Computed values

Formula	Space group	Case	Functional	Remark	Result
CoCN2 (cobalt carbodiimide)	#194	300 K	DFT-r2SCAN	-	frequency ω at which the normalized cumulative κ_L reaches 50% 89 cm-1; frequency ω at which the normalized cumulative κ_L reaches 90% 227 cm-1
La3Ir2	R-3c	-	DFT-r2SCAN	-	abs(C_Q) for Ir 221 MHz; position of the highest-frequency peak in the iridium NQR spectrum 110 MHz
ordered Hf2.5Ti0.5Fe2	#123	-	DFT-r2SCAN	-	first-neighbor distance r(Hf–Fe) 2.70 Å; first-neighbor distance r(Hf–Ti) 3.00 Å
Y2CoCu3Ga4	P-4m2	-	r2SCAN + SOC	-	magneto-crystalline anisotropy energy density K_MCA -0.040 MJ/m³; E_MCA -0.042 meV per magnetic atom
Ni5RuPt6	Immm	-	DFT-r2SCAN	-	asymmetry parameter η of the Ru EFG tensor 0.26
Tl2CdGeTe4	#121	-	r2SCAN+rVV10	-	rms vibrational amplitude of thallium along a single axis at T = 0 K 0.051 Å; rms vibrational amplitude of cadmium along a single axis at T = 0 K 0.050 Å; rms vibrational amplitude of germanium along a single axis at T = 0 K 0.045 Å; rms vibrational amplitude of tellurium along a single axis at T = 0 K 0.044 Å
cubic Si (111)/InSe (0001) (P-6m2)	-	-	r2SCAN+rVV10	-	work of separation 0.78 J m⁻²; interface dipole potential step ΔV -0.87 eV
AuSbAs2	#12	recoil-free γ-ray resonance absorption by gold-197	DFT-r2SCAN	-	QS(Au) 1.58 mm/s; electric field gradient V_zz at Au 13.9 ×10²¹ V/m²; asymmetry parameter η of the Au EFG tensor 0.68
Mg-Pd-Pt compound MgPd2Pt5	#139	-	DFT-r2SCAN	-	electric field gradient V_zz at Pd -0.08 ×10²¹ V/m²
hexagonal GeSb4Te7	P-3m1	-	HSE06 + SOC	-	intrinsic a-axis thermopower at 300 K 14 μV/K; intrinsic a-axis thermopower at 600 K 32 μV/K; intrinsic a-axis thermopower at 900 K 34 μV/K; S_c (undoped, 300 K) 150 μV/K; S_c (undoped, 600 K) 294 μV/K
Ca-Ir-Zn compound Ca3Ir2Zn3	#63	-	DFT-r2SCAN	-	electric field gradient V_zz at Ir -10.1 ×10²¹ V/m²; asymmetry parameter η of the Ir EFG tensor 0.83; abs(C_Q) for Ir 200 MHz; position of the highest-frequency peak in the iridium NQR spectrum 111 MHz
Sr-Au-In-Al compound Sr2Au4In2Al	#139	-	DFT-r2SCAN	-	electric field gradient V_zz at Au -20.9 ×10²¹ V/m²; asymmetry parameter η of the Au EFG tensor 0.33; abs(C_Q) for Au 276 MHz; position of the highest-frequency peak in the gold NQR spectrum 141 MHz
In0.25Al0.125Ga0.625N/In0.25Ga0.75N on GaN(0001)	-	-	HSE06 + SOC	this method failed a lab check: barrier for holes	hole barrier from In0.25Al0.125Ga0.625N into In0.25Ga0.75N -0.108 eV
Y-Ir-Au compound Y4Ir2Au	#166	-	DFT-r2SCAN	-	electric field gradient V_zz at Ir 0.64 ×10²¹ V/m²; asymmetry parameter η of the Ir EFG tensor 0.00; abs(C_Q) for Ir 12.6 MHz; position of the highest-frequency peak in the iridium NQR spectrum 6.31 MHz; electric field gradient V_zz at Au -0.48 ×10²¹ V/m²; asymmetry parameter η of the Au EFG tensor 0.00
rubidium cerium plutonium sulfide (Rb3CePu2S6)	#12	-	DFT-HSE06	-	calculated minimum direct band gap 2.61 eV
chromium manganese ruthenium germanide (CrMnRuGe)	#119	-	DFT-r2SCAN	-	average Bader charge of Cr 0.68 e; average Bader charge of Mn 0.52 e; average Bader charge of Ru -0.76 e; average Bader charge of Ge -0.44 e
amorphous FeB (atomic ratio Fe:B = 84:16)	-	-	DFT-r2SCAN	a learned potential made the glass	E-modulus 141.633 GPa
Ni(111) on LaScO3(010) (orthorhombic perovskite structure)	-	-	r2SCAN+rVV10	this method failed a lab check: a work of adhesion's change between two substrates	work of separation 1.24 J m⁻²; work of adhesion (capped at twice the metal surface energy) 1.24 J m⁻²; contact angle (CA) 120 °
α-Mg3Sb2 (10-11)/trigonal CaMg2Bi2 (0001)	-	-	r2SCAN+rVV10 with HSE06 band edges	this method missed its lab check	hole barrier from Mg3Sb2 into CaMg2Bi2 -0.47 eV; electron barrier from CaMg2Bi2 into Mg3Sb2 -0.51 eV
CoPt2	Pnma	-	DFT-r2SCAN	-	total DOS at the Fermi energy calculated with SOC 0.69 per eV per atom
Sr5Se4S	I4/mmm	electrons	HSE06 + SOC	-	thermopower S with 1e+21 carriers/cm³ at 300 K -29 μV/K
Mn-Al compound MnAl2	#65	-	r2SCAN + SOC	-	magneto-crystalline anisotropy energy density K_MCA 0.11 MJ/m³; E_MCA 0.029 meV per magnetic atom
Sr-Sc-Au compound SrScAu	#129	-	DFT-r2SCAN	-	electric field gradient V_zz at Au -12.9 ×10²¹ V/m²; asymmetry parameter η of the Au EFG tensor 0.00; abs(C_Q) for Au 171 MHz; position of the highest-frequency peak in the gold NQR spectrum 85.4 MHz
thallium indium sulfide (TlIn3S5)	#12	hole carriers	r2SCAN + SOC	-	peak relaxation-time-normalized power factor at 600 K 22 ×10¹⁰ W/(m K² s); peak relaxation-time-normalized power factor at 900 K 35 ×10¹⁰ W/(m K² s)